HSE06-D3(BJ)//r2SCAN+rVV10 gives the reaction O-[C8H11O2Si]* + MoCl5 → O-MoCl4* + [C8H11O2Si]Cl at a full inhibitor layer of trimethoxy(phenyl)silane (bound by SiPh(OMe)3 + H* → SiC8H11O2* + CH4O; 1.8 per nm²) on a-Al2O3 (7.2 OH/nm²) (1.11 nm² surface unit cell) (remark: not checked against measurements; a product has no bond to the surface, and might desorb; one patch of a glass that a learned potential made; the slab has a lower form) a final-state energy with products adsorbed, relative to reactants at infinite separation of -1.43 eV.

optB88-vdW//r2SCAN+rVV10 predicts that the reaction Ru(tmm)(CO)3 → Ru(tmm)(CO)2* + CO* (Ru(tmm)(CO)3 = tricarbonyl(trimethylenemethane)ruthenium) at a full inhibitor layer of phenylphosphonic acid (bound by PhPO3H2 → PC6H6O3* + ½ H2; 1.9 per nm²), less one molecule per cell, on clean Ru(0001) surface (1.57 nm² surface unit cell) (remark: not checked against measurements) has a final-state energy with products adsorbed, relative to reactants at infinite separation of -3.28 eV.

optB88-vdW//r2SCAN+rVV10 gives the reaction Ru(CO)3(C4H5)* + H2 → Ru(CO)2(C4H5)(H2)* + CO on wurtzite CoO(0001) with 5.7 bridging OH per nm² (a model of cobalt's native oxide), carrying the product of Ru(tmm)(CO)3 → C7H5O3Ru* + H* (by C-H scission, and then H2O leaves to the gas, taking the surface's OH with it) (1.40 nm² cell) (remark: not checked against measurements; the precursor's own reaction is doubtful; this method nearly closes the oxide's gap) a final-state energy with products adsorbed, relative to reactants at infinite separation of 0.67 eV, a ΔE, separated reactants → separated products of 1.30 eV and a byproduct desorption energy, E_des of 0.63 eV.

HSE06-D3(BJ)//r2SCAN+rVV10 predicts that the reaction [C4H9S]* + Hf(NO3)4 → NO3* + [C4H9S]Hf(NO3)3 at a full inhibitor layer of butanethiol (bound by BuSH + OH* → C4H9S* + H2O; 3.3 per nm²), less one molecule per cell, on amorphous HfO2 with 6.7 OH per nm² (1.19 nm² cell) (remark: not checked against measurements; one patch of a glass that a learned potential made) has a ΔE, separated reactants → separated products of 1.06 eV.

rev-vdW-DF2//r2SCAN+rVV10 predicts that the reaction MoO2(acac)2 → MoO(acac)2* + O* (MoO2(acac)2 = bis(acetylacetonato)dioxomolybdenum) at a full inhibitor layer of acetylacetone (enol) (bound by Hacac → C5H7O2* + ½ H2; 2.7 per nm²) on clean W(110) surface (1.48 nm² surface unit cell) (remark: not checked against measurements; other bonds change too; the inhibitors move aside, over an unknown barrier) has a final-state energy with products adsorbed, relative to reactants at infinite separation of -0.75 eV.

optB88-vdW//r2SCAN+rVV10 predicts that the reaction MoO2Cl2 → MoO2Cl2* (between the inhibitors) at a full inhibitor layer of CF3C2H4SH (bound by CF3C2H4SH → C3H4SF3* + ½ H2; 5.9 per nm²), less one molecule per cell, on bare Mo(110) (1.54 nm² cell) (remark: not checked against measurements; the reference layer relaxed to a lower form) has a final-state energy with products adsorbed, relative to reactants at infinite separation of -2.59 eV.

ωB97M-V//r2SCAN+rVV10 gives the reaction [C8H17O3P]H* + HfCp(NMe2)3 → [C8H17O3P]Hf(C5H5)(NMe2)2* + HNMe2 (HfCp(NMe2)3 = (cyclopentadienyl)tris(dimethylamido)hafnium) at a full inhibitor layer of octylphosphonic acid (bound by OctPO3H2 + OH* → PC8H18O3* + H2O; 4.1 per nm²), less one molecule per cell, on amorphous SiO2 with 4.1 OH per nm² (1.45 nm² cell) (remark: not checked against measurements; one patch of a glass that a learned potential made; the reference layer relaxed to a lower form; the slab has a lower form) a ΔE, separated reactants → separated products of -0.97 eV.

r2SCAN+rVV10 predicts that the reaction InMe3 → InMe2* + Me* (InMe3 = trimethylindium) at a full inhibitor layer of aniline (bound by aniline → C6H6N* + ½ H2; 4.5 per nm²), less one molecule per cell, on bare TiN(100) surface (1.78 nm² surface unit cell) (remark: not checked against measurements) has a final-state energy with products adsorbed, relative to reactants at infinite separation of -0.30 eV.

r2SCAN+rVV10 gives the reaction N-H* + MoO2Cl2 → N-MoO2Cl* + HCl at a full inhibitor layer of octylphosphonic acid (bound by OctPO3H2 + NH2* → PC8H18O3* + NH3; 4.3 per nm²) on amorphous Si3N4 with 4.3×10¹⁴ cm⁻² NH2 and 4.3×10¹⁴ cm⁻² NH (1.16 nm² surface unit cell) (remark: not checked against measurements; its edge-sharing tetrahedra may be unusually reactive; one patch of a glass that a learned potential made; other bonds change too; the slab has a lower form) a ΔE, separated reactants → separated products of 0.55 eV.

rev-vdW-DF2//r2SCAN+rVV10 gives the reaction Si-H* + Hf(NEtMe)4 → Si-Hf(NEtMe)3* + HNEtMe (Hf(NEtMe)4 = tetrakis(ethylmethylamido)hafnium) on 4H-SiC(0001), with one H on each top Si atom (1.56 nm² cell) (remark: not checked against measurements; on the hexagonally stacked one of this polytype's two terraces) a final-state energy with products adsorbed, relative to reactants at infinite separation of 0.20 eV, a ΔE, separated reactants → separated products of 0.64 eV, a ΔE_rxn (separated reactants → separated products, surface annealed) of 0.30 eV and a byproduct desorption energy, E_des of 0.44 eV.

r2SCAN+rVV10 predicts that the reaction WF5* + H2 → WHF4* + HF on Cu2O(100) terminated by 5.6 bridging OH per nm² (native Cu oxide model) with the chemisorbed product of WF6 at O-H*, namely O-WF5*, after HF is eliminated (1.43 nm² surface unit cell) (remark: not checked against measurements) has a ΔE, separated reactants → separated products of 1.67 eV.

rev-vdW-DF2//r2SCAN+rVV10 predicts that the reaction [C2H5O]* + HfCl4 → Cl* + [C2H5O]HfCl3 at a full inhibitor layer of ethanol (bound by EtOH + OH* → C2H5O* + H2O; 3.4 per nm²), less one molecule per cell, on a-MoO3 surface (4.1 OH nm⁻²) representing the native oxide of molybdenum (1.46 nm² surface unit cell) (remark: not checked against measurements; in the adsorbed product the ligand only bridges to the surface; one patch of a glass that a learned potential made; other bonds change too) has a final-state energy with products adsorbed, relative to reactants at infinite separation of -1.30 eV.